Computed values

r2SCAN predicts that triclinic KNa2O9P3 (space group P-1, no. 2) has a square root of the per-axis mean-square displacement (MSD) of K at 298 K of 0.152 Å, a square root of the per-axis mean-square displacement (MSD) of Na at 298 K of 0.137 Å, a square root of the per-axis mean-square displacement (MSD) of P at 298 K of 0.107 Å and a square root of the per-axis mean-square displacement (MSD) of O at 298 K of 0.128 Å.
r2SCAN+rVV10 gives TlTmSe2 (space group R-3m) a square root of the per-axis mean-square displacement (MSD) of Tl at 298 K of 0.148 Å, a square root of the per-axis mean-square displacement (MSD) of Tm at 298 K of 0.092 Å and a square root of the per-axis mean-square displacement (MSD) of Se at 298 K of 0.095 Å.
r2SCAN gives Mn5Si3-type Zr5Si3 (space group P63/mcm) a square root of the per-axis mean-square displacement (MSD) of Zr at 298 K of 0.064 Å and a square root of the per-axis mean-square displacement (MSD) of Si at 298 K of 0.072 Å.
r2SCAN gives monoclinic Ba2Cd2Cu2S5 (space group C2/m, no. 12) a square root of the per-axis mean-square displacement (MSD) of Ba at 298 K of 0.109 Å, a square root of the per-axis mean-square displacement (MSD) of Cu at 298 K of 0.138 Å, a square root of the per-axis mean-square displacement (MSD) of Cd at 298 K of 0.124 Å and a square root of the per-axis mean-square displacement (MSD) of S at 298 K of 0.111 Å.
r2SCAN gives orthorhombic IrNa3O4 (space group Cmmm, no. 65) a square root of the per-axis mean-square displacement (MSD) of Na at 298 K of 0.108 Å, a square root of the per-axis mean-square displacement (MSD) of Ir at 298 K of 0.059 Å and a square root of the per-axis mean-square displacement (MSD) of O at 298 K of 0.077 Å.
r2SCAN gives trigonal N2SrZn2 (space group P-3m1, no. 164) a square root of the per-axis mean-square displacement (MSD) of Sr at 298 K of 0.074 Å, a square root of the per-axis mean-square displacement (MSD) of Zn at 298 K of 0.080 Å and a square root of the per-axis mean-square displacement (MSD) of N at 298 K of 0.073 Å.
r2SCAN+U predicts that Na2UF6 (space group P-3) has a square root of the per-axis mean-square displacement (MSD) of Na at 298 K of 0.150 Å, a square root of the per-axis mean-square displacement (MSD) of U at 298 K of 0.073 Å and a square root of the per-axis mean-square displacement (MSD) of F at 298 K of 0.114 Å.
r2SCAN gives monoclinic CdCeNa2O4 (space group P2/m, no. 10) a square root of the per-axis mean-square displacement (MSD) of Na at 298 K of 0.118 Å, a square root of the per-axis mean-square displacement (MSD) of Ce at 298 K of 0.072 Å, a square root of the per-axis mean-square displacement (MSD) of Cd at 298 K of 0.088 Å and a square root of the per-axis mean-square displacement (MSD) of O at 298 K of 0.091 Å.